Computed values

compound	space group	functional	spectral reflectance R(λ) at 450 nm [%]	spectral reflectance R(λ) at 550 nm [%]	spectral reflectance R(λ) at 633 nm [%]	spectral reflectance R(λ) at 650 nm [%]
AgMg6Rh	#139	r²SCAN	71	66	66	67